Simulation summary

| Compound | Space group | Case | Functional | Remark | Result |
|---|---|---|---|---|---|
| CuAsSe2 | Pnma | - | HSE06 | - | theoretical energy band gap 0.9 eV |
| (001)-oriented BaPtCd surface | Pnma | - | r2SCAN | - | workfunction 3.3 eV |
| (112)-oriented CaPtZn surface | Pnma | - | r2SCAN | - | surface energy γ 1.0 J/m² |
| ordered Sr₀.₅Ca₀.₅Al₂ | F4̄3m | interstitial H | r2SCAN | - | binding energy of a single interstitial H atom -0.03 eV; ΔV on adding one H atom 3.1 Å³; Δμ_tot of the cell upon incorporation of a single H atom 0.00 Bohr magnetons |
| LaPa4 | P4/nmm | - | r2SCAN | - | theoretical energy band gap 0.0 eV |
| (001)-oriented CsMgPt₅P₂ surface | P4/mmm | - | r²SCAN+rVV10 | - | workfunction 1.2 eV |
| NaFe₂O₄ | P1̄ | - | r²SCAN+U | - | total magnetic moment per atom 0.0 Bohr magnetons per atom |
| Sr₄P₆ON₁₂ | I4̄3m | - | r2SCAN | - | formation energy -1.2 eV atom⁻¹ |
| defect chalcopyrite HgIn₂Te₄ | I4̄ | - | r²SCAN+rVV10 | - | formation energy -0.4 eV atom⁻¹ |
| Si: the Si(001) surface with 1 C, 1 O and 1 H added, structure 824f96 | - | - | PBEsol | - | E − E_start -2.00 eV |
| Au in a dilute Cu–Au alloy at 410 °C and −0.9 GPa | - | - | PBEsol | positive pressure is hydrostatic tension | solute relaxation volume (ΔV_rel) 6.63 Å³; attempt frequency ν0 2.92 THz |
| Tl₂Zn₃S₄ | P4̄m2 | - | r²SCAN+rVV10 | - | theoretical energy band gap 1.2 eV |